Calculated properties

| Compound | System | Functional | Remark | Ionic dipole moment per unit volume from formal charges [μC/cm2] |
|---|---|---|---|---|
| rutile TiO2 with 1 Nd for Ti and 1 interstitial H in 16 formula units | lowest arrangement found, stress-free, space group P1, the ideal rutile cell's axes a ≤ b | PBEsol | not checked against measurements; the rutile cell is partly reconstructed; the rutile cell can't hold a distortion that may lower it; the cell is polar, so this may be a frozen ferroelectric's response; undoped rutile TiO2 comes out much too soft; includes local shifts around the defects | 13.0 |
| perovskite SrTiO3 with 1 Sr replaced by Na and 1 Ti by Ta in a supercell of 8 formula units | one fully relaxed SQS supercell, Cm symmetry, apc ≤ bpc ≤ cpc | r2SCAN+rVV10 | not checked against measurements; the cell is polar, so this may be a frozen ferroelectric's response; omits the quantum motion that keeps real SrTiO3 non-polar; includes local shifts around the defects | 13.3 |
| perovskite SrTiO3 with 2 Sr replaced by Nd and 2 Ti by Al in a supercell of 8 formula units | one fully relaxed SQS supercell, Cm symmetry, apc ≤ bpc ≤ cpc | r2SCAN+rVV10 | not checked against measurements; functionals disagree on whether it's polar; the cell is polar, so this may be a frozen ferroelectric's response; omits the quantum motion that keeps real SrTiO3 non-polar; includes local shifts around the defects | 2.8 |
| perovskite CaTiO3 with 1 Ca replaced by Na and 1 Ti by Ta in a supercell of 8 formula units | SQS, no configurational averaging, zero stress, space group: P1, pseudocubic axes: a ≤ b ≤ c | LDA | not checked against measurements; the perovskite cell's tilts and polarity may come from its cation order; the cell is polar, so this may be a frozen ferroelectric's response; includes local shifts around the defects | 8.7 |
| Ruddlesden-Popper Sr4Ti3O10 with 2 K_Sr + 2 Ta_Ti in a supercell of 2 formula units | lowest-energy arrangement found, stress-free, in C2, axes from the undistorted RP structure with a ≤ b | PBEsol | not checked against measurements; the Ruddlesden-Popper cell can't hold tilts that may lower it; the cell is polar, so this may be a frozen ferroelectric's response; includes local shifts around the defects | 6.7 |
| perovskite-phase BaZrO3 with 2 indium substituted for zirconium and 1 oxygen vacancy for every 8 formula units | minimum-energy configuration among those tried, full stress relaxation, space group 25, pseudocubic axes a ≤ b ≤ c | r2SCAN+rVV10 | not checked against measurements; the cell is polar, so this may be a frozen ferroelectric's response; its symmetry isn't settled; includes local shifts around the defects | 1.0 |
| Ba-alloyed SrTiO3 perovskite with 4 Ba on the Sr sublattice per 8 formula units | one quasi-random cell, (110) film at -2% biaxial strain, space group Ama2, pseudocubic axes a ≤ b | PBEsol | not checked against measurements; for one orientation of the dopants; the cell is polar, so this may be a frozen ferroelectric's response; omits the quantum motion that keeps real SrTiO3 non-polar; includes local shifts around the defects | 18.0 |
| rutile cell of 16 TiO2 formula units in which 1 B and 1 Ta occupy Ti sites | lowest-energy arrangement identified, zero stress, space group P1, ideal rutile cell setting with a ≤ b | PBEsol | not checked against measurements; the rutile cell can't hold a distortion that may lower it; the cell is polar, so this may be a frozen ferroelectric's response; undoped rutile TiO2 comes out much too soft; includes local shifts around the defects | 14.6 |
| TiO2:Ga (rutile, 2 Ga_Ti + 1 V_O in 8 f.u.) | most stable configuration found, (101)-oriented film pseudomorphic on IrO2, P1 symmetry, axes of the ideal rutile cell | r2SCAN+rVV10 | not checked against measurements; for one orientation of the dopants; the film keeps a shear from its dopants' order; undoped rutile TiO2 comes out much too soft; includes local shifts around the defects | 11.1 |
| perovskite CaTiO3 with 1 Nd for Ca and 1 Al for Ti in 8 formula units | one quasi-random cell, stress-free, space group P1, pseudocubic axes a ≤ b ≤ c | r2SCAN+rVV10 | not checked against measurements; the perovskite cell's tilts and polarity may come from its cation order; the cell is polar, so this may be a frozen ferroelectric's response; includes local shifts around the defects | 3.8 |
| TiO2 (anatase, 16 f.u.) with Ti partially replaced by 1 Be and 1 W | stress-free P1 structure, lowest-energy arrangement identified, parent anatase axes, a ≤ b | LDA | not checked against measurements; the cell is polar, so this may be a frozen ferroelectric's response; includes local shifts around the defects | 6.0 |
| perovskite modification of PbTiO3 | film, (111) orientation, +2% biaxial strain, space group No. 8 (Cm), pseudocubic axes a ≤ b ≤ c | r2SCAN+rVV10 | not checked against measurements; the cell is polar, so this may be a frozen ferroelectric's response | 53.3 |